Computed values

According to r2SCAN+rVV10, strontium arsenide (Immm) (remark: doubtful: the gap is so narrow that the bands may be inverted) has an effective mass of electrons of 0.17 m₀.
At the r2SCAN level, Hf<sub>2</sub>PdNiSi<sub>2</sub> (R3m) (remark: doubtful) shows an effective mass of electrons of 0.71 m₀.